{"formula": "rhombohedral CsTc(PO₄)₂", "sg": "R3̄", "xc": "DFT-r2SCAN", "Cs 5p electron count per atom (filled states)": 6.0, "occupied Cs 5p band center relative to the Fermi level [eV]": -6.21, "Tc 4d electron count per atom (filled states)": 4.5, "occupied Tc 4d band center relative to the Fermi level [eV]": -4.36, "P 3p electron count per atom (filled states)": 1.1, "occupied P 3p band center relative to the Fermi level [eV]": -5.89}
{"formula": "hexagonal gallium(II) sulfide (GaS)", "sg": "P6̄m2", "xc": "r²SCAN+rVV10", "Ga 4s electron count per atom (filled states)": 1.0, "band center ε_4s − E_VBM of occupied Ga states [eV]": -6.97, "Ga 4p electron count per atom (filled states)": 1.8, "S 3p electron count per atom (filled states)": 4.5, "band center ε_3p − E_VBM of occupied S states [eV]": -3.45}
{"formula": "Hf3Pd4In2", "sg": "P-3m1", "xc": "DFT-r2SCAN", "Hf 5d electron count per atom (filled states)": 2.9, "occupied Hf 5d band center relative to the Fermi level [eV]": -2.59, "Pd 4d electron count per atom (filled states)": 9.2, "occupied Pd 4d band center relative to the Fermi level [eV]": -3.71, "In 5s electron count per atom (filled states)": 1.1, "occupied In 5s band center relative to the Fermi level [eV]": -6.54}
{"formula": "monoclinic K₂Pb₃Br₈", "sg": "C2/m", "xc": "r²SCAN+rVV10", "K 3p electron count per atom (filled states)": 6.0, "band center ε_3p − E_VBM of occupied K states [eV]": -12.23, "Pb 6s electron count per atom (filled states)": 2.0, "band center ε_6s − E_VBM of occupied Pb states [eV]": -6.21, "Pb 6p electron count per atom (filled states)": 1.4, "Br 4p electron count per atom (filled states)": 5.5}
{"formula": "monoclinic Cs₂TaF₇", "sg": "C2/c", "xc": "DFT-r2SCAN", "Cs 5p electron count per atom (filled states)": 6.0, "band center ε_5p − E_VBM of occupied Cs states [eV]": -4.49, "Ta 5d electron count per atom (filled states)": 2.0, "band center ε_5d − E_VBM of occupied Ta states [eV]": -3.34, "F 2p electron count per atom (filled states)": 5.6, "band center ε_2p − E_VBM of occupied F states [eV]": -1.69}
{"formula": "thortveitite-type manganese pyroarsenate", "xc": "r²SCAN+U", "O 2p electron count per atom (filled states)": 5.1, "band center ε_2p − E_VBM of occupied O states [eV]": -3.79}
{"formula": "triclinic C₁₆H₁₅FN₂O₄", "sg": "P1̄", "xc": "r²SCAN+rVV10", "N 2p electron count per atom (filled states)": 3.8, "band center ε_2p − E_VBM of occupied N states [eV]": -4.75, "F 2p electron count per atom (filled states)": 5.3, "band center ε_2p − E_VBM of occupied F states [eV]": -6.00}
{"formula": "Ba2CuAsP", "sg": "Pmmn", "xc": "r²SCAN+rVV10", "As 4p electron count per atom (filled states)": 4.6, "occupied As 4p band center relative to the Fermi level [eV]": -1.45, "P 3p electron count per atom (filled states)": 4.7, "occupied P 3p band center relative to the Fermi level [eV]": -1.85}
{"formula": "triclinic AmTeO₅", "sg": "P1̄", "xc": "DFT-r2SCAN", "Te 5p electron count per atom (filled states)": 1.2, "band center ε_5p − E_VBM of occupied Te states [eV]": -6.04, "O 2p electron count per atom (filled states)": 4.9, "band center ε_2p − E_VBM of occupied O states [eV]": -2.93}
{"formula": "CdIn2S4", "sg": "Fd-3m", "xc": "DFT-r2SCAN", "Cd 4d electron count per atom (filled states)": 10, "band center ε_4d − E_VBM of occupied Cd states [eV]": -7.55, "In 5s electron count per atom (filled states)": 0.9, "band center ε_5s − E_VBM of occupied In states [eV]": -5.62, "In 5p electron count per atom (filled states)": 1.5, "S 3p electron count per atom (filled states)": 4.8}
{"formula": "tetragonal Mg₃AuZn₂", "sg": "P4/mmm", "xc": "DFT-r2SCAN", "Au 5d electron count per atom (filled states)": 9.8, "occupied Au 5d band center relative to the Fermi level [eV]": -5.26, "Zn 3d electron count per atom (filled states)": 10, "occupied Zn 3d band center relative to the Fermi level [eV]": -7.69}
{"formula": "monoclinic C₁₄H₁₆N₂O₆", "sg": "P2₁/c", "xc": "r²SCAN+rVV10", "C 2p electron count per atom (filled states)": 2.6, "band center ε_2p − E_VBM of occupied C states [eV]": -4.89, "H 1s electron count per atom (filled states)": 0.7, "band center ε_1s − E_VBM of occupied H states [eV]": -5.36, "O 2p electron count per atom (filled states)": 4.5, "band center ε_2p − E_VBM of occupied O states [eV]": -3.06}
{"formula": "trigonal LaMg₂N₂", "sg": "P3̄m1", "xc": "DFT-r2SCAN", "La 5d electron count per atom (filled states)": 2.0, "occupied La 5d band center relative to the Fermi level [eV]": -2.52, "La 4f electron count per atom (filled states)": 0.2, "occupied La 4f band center relative to the Fermi level [eV]": -2.52, "N 2p electron count per atom (filled states)": 4.6, "occupied N 2p band center relative to the Fermi level [eV]": -3.44}
{"formula": "monoclinic La₃Pt₃Al₈", "sg": "C2/m", "xc": "DFT-r2SCAN", "La 5d electron count per atom (filled states)": 2.4, "occupied La 5d band center relative to the Fermi level [eV]": -2.71, "La 4f electron count per atom (filled states)": 0.2, "occupied La 4f band center relative to the Fermi level [eV]": -1.91, "Pt 5d electron count per atom (filled states)": 9.0, "occupied Pt 5d band center relative to the Fermi level [eV]": -3.91}
{"formula": "monoclinic Ca₂CrAsO₆", "sg": "P2₁/m", "xc": "r²SCAN+U", "O 2p electron count per atom (filled states)": 5.1, "band center ε_2p − E_VBM of occupied O states [eV]": -3.29}
{"formula": "BaCuInSn2", "sg": "Imm2", "xc": "DFT-r2SCAN", "Ba 5p electron count per atom (filled states)": 6.0, "occupied Ba 5p band center relative to the Fermi level [eV]": -13.96, "Cu 3d electron count per atom (filled states)": 9.8, "occupied Cu 3d band center relative to the Fermi level [eV]": -3.23, "In 5s electron count per atom (filled states)": 1.4, "occupied In 5s band center relative to the Fermi level [eV]": -5.15}
{"formula": "orthorhombic La₂RhPt", "sg": "Amm2", "xc": "DFT-r2SCAN", "Pt 5d electron count per atom (filled states)": 8.9, "occupied Pt 5d band center relative to the Fermi level [eV]": -3.52}
{"formula": "Pd3Pt2In2", "sg": "C2/m", "xc": "DFT-r2SCAN", "Pd 4d electron count per atom (filled states)": 9.4, "occupied Pd 4d band center relative to the Fermi level [eV]": -2.74, "Pt 5d electron count per atom (filled states)": 9.1, "occupied Pt 5d band center relative to the Fermi level [eV]": -2.98, "In 5s electron count per atom (filled states)": 1.1, "occupied In 5s band center relative to the Fermi level [eV]": -6.64}
{"formula": "orthorhombic Y₆PtAg₅", "sg": "Cmmm", "xc": "DFT-r2SCAN", "Y 4d electron count per atom (filled states)": 2.1, "occupied Y 4d band center relative to the Fermi level [eV]": -2.07, "Pt 5d electron count per atom (filled states)": 9.0, "occupied Pt 5d band center relative to the Fermi level [eV]": -3.50, "Ag 4d electron count per atom (filled states)": 9.7, "occupied Ag 4d band center relative to the Fermi level [eV]": -5.26}
{"formula": "orthorhombic ScRhAl", "sg": "Imma", "xc": "DFT-r2SCAN", "Sc 3d electron count per atom (filled states)": 1.7, "occupied Sc 3d band center relative to the Fermi level [eV]": -2.04, "Rh 4d electron count per atom (filled states)": 8.4, "occupied Rh 4d band center relative to the Fermi level [eV]": -2.78, "Al 3p electron count per atom (filled states)": 2.4, "occupied Al 3p band center relative to the Fermi level [eV]": -3.15}
{"formula": "BaAg3Zn2", "sg": "Cmcm", "xc": "DFT-r2SCAN", "Ba 5p electron count per atom (filled states)": 6.0, "occupied Ba 5p band center relative to the Fermi level [eV]": -14.23, "Ag 4d electron count per atom (filled states)": 9.9, "occupied Ag 4d band center relative to the Fermi level [eV]": -5.12, "Zn 3d electron count per atom (filled states)": 10, "occupied Zn 3d band center relative to the Fermi level [eV]": -7.55}
{"formula": "rhombohedral LaTi₂Zn₉", "sg": "R3̄m", "xc": "DFT-r2SCAN", "Zn 3d electron count per atom (filled states)": 10, "occupied Zn 3d band center relative to the Fermi level [eV]": -7.60}
{"formula": "BaIn2Se4", "sg": "I422", "xc": "r²SCAN+rVV10", "Ba 5p electron count per atom (filled states)": 6.0, "band center ε_5p − E_VBM of occupied Ba states [eV]": -12.28, "In 5s electron count per atom (filled states)": 1.0, "band center ε_5s − E_VBM of occupied In states [eV]": -5.40, "In 5p electron count per atom (filled states)": 1.6, "Se 4p electron count per atom (filled states)": 4.8}
{"formula": "rhombohedral Ca₂LaIr₉", "sg": "R3̄m", "xc": "DFT-r2SCAN", "La 5d electron count per atom (filled states)": 2.3, "occupied La 5d band center relative to the Fermi level [eV]": -3.06, "La 4f electron count per atom (filled states)": 0.2, "occupied La 4f band center relative to the Fermi level [eV]": -1.93, "Ir 5d electron count per atom (filled states)": 8.0, "occupied Ir 5d band center relative to the Fermi level [eV]": -2.92}